Computed values

| crystal | symmetry | system | functional | remark | result |
|---|---|---|---|---|---|
| AgNiTi | #107 | - | PBEsol | - | near-Fermi-level density of states (DOS, window half-width ≈ 0.2 eV) 0.440 states/eV per atom; average band velocity magnitude at EF 3.734 10⁵ m/s; shear modulus (VRH average) 58.39 GPa; E_VRH 155.8 GPa; C11 202.2 GPa; C12 164.7 GPa |
| Cd2OS | P3m1 | neutral S vacancy, 36-atom cell, from the pure elements | HSE06 | doubtful: it includes the strain energy of another functional's geometry | defect formation enthalpy ΔHf 1.4 eV |
| Al3CuNi3Pt | #99 | palladium-for-platinum substitution (PdPt), 1 in 4 | HSE06 | - | ΔE_sub 0.1 eV |
| (110) CuH2K surface | #12 | 4.2 Å film | r2SCAN | - | surface energy per unit area 0.4 J/m2 |
| LaZrNi4Ga2 | P-6m2 | - | PET-OMat-S (machine-learned potential) | - | bulk modulus K 104 GPa |
| W5Mo | C2/m | (110) surface, 9.0 Å film | PBEsol | - | near-Fermi-level density of states (DOS, window half-width ≈ 0.2 eV) 0.783 states/eV per atom |
| IrMgRuSn | #216 | antimony-for-tin substitution (SbSn), 25% Sb | r2SCAN | - | near-Fermi-level density of states (DOS, window half-width ≈ 0.4 eV) 0.250 states/eV per atom |
| HfZrN2 | P63/mmc | - | HSE06 | - | near-Fermi-level density of states (DOS, window half-width ≈ 0.2 eV) 0.050 states/eV per atom |
| CrRhTi2 | #123 | - | PET-OMat-S (machine-learned potential) | - | shear modulus (VRH average) 66.88 GPa; E_VRH 176.8 GPa; C11 254.2 GPa; C12 127.7 GPa; C13 110.5 GPa; C33 281.3 GPa |
| (110) LaPdSi surface | #109 | 12.0 Å film | PBEsol | - | near-Fermi-level density of states (DOS, window half-width ≈ 0.2 eV) 0.566 states/eV per atom |
| C8Nb3Ta4V | #10 | neutral oxygen at an interstitial site (O_i), 32-atom cell, from the pure elements | SCAN+rVV10 | doubtful: it includes the strain energy of another functional's geometry | defect formation enthalpy ΔHf 1.7 eV |
| V4AlSe8 | F-43m | - | PBEsol | - | E_form -0.8 eV atom⁻¹ |
| AuV6 | #148 | - | PET-OMAD-S (machine-learned potential) | - | V/N 13 Å^3/atom |
| BiLa3Se2 | #164 | iodine-for-selenium substitution (ISe), 1 in 8 | PET-OMAD-S (machine-learned potential) | - | ΔE_sub 1.5 eV |
| NiPtTiZn | #119 | tantalum-for-titanium substitution (TaTi), 1 in 8 | r2SCAN | - | cell length a 3.871 angstrom; length of lattice vector c 7.268 angstrom; average distance from the impurity site to the 12 nearest atoms 2.695 angstrom; ΔV/V (per-atom volumes) 0.727 % |
| C3NY8 | #166 | neutral nitrogen-on-carbon antisite (NC), 24-atom cell, from the pure elements | PBEsol | - | defect formation enthalpy ΔHf -2.6 eV |
| Pt3Se5Te5V2 | #8 | freestanding sheet, 1 layer | HISS | - | magnetic moment per atom 0.1 μ_B/atom |
| Rh2PdSi2 | P4/mbm | - | r²SCAN+D3(BJ)-ATM | - | near-Fermi-level density of states (DOS, window half-width ≈ 0.2 eV) 0.365 states/eV per atom |
| HfN2Nb | #187 | - | MS0 | - | near-Fermi-level density of states (DOS, window half-width ≈ 0.4 eV) 0.286 states/eV per atom |
| Ga2IrV3Zr2 | #44 | - | HSEsol | - | near-Fermi-level density of states (DOS, window half-width ≈ 0.4 eV) 0.537 states/eV per atom; spin polarisation of the electronic states near the Fermi level -3.67 %; max. atomic spin moment ms 2.274 Bohr magnetons |
| GeHf2O8Ti | #3 | neutral germanium-on-hafnium antisite (GeHf) (site 2 of 2), 36-atom cell | PBEsol+DMFT | - | maximum dynamically screened moment of a d shell in the paramagnetic state 0.036 Bohr magnetons; largest instantaneous d-shell magnetic moment 1.154 Bohr magnetons |
| Fe5Sn | P-3m1 | (10-10) surface, 3.5 Å film | r2SCAN | - | work function Φ 3.7 eV |
| La2PtSe | #166 | - | r2SCAN | - | near-Fermi-level density of states (DOS, window half-width ≈ 0.4 eV) 0.701 states/eV per atom |
| Ag2CdSeSiTe3 | #8 | - | HSE06 | - | computed band gap Eg 1.1 eV |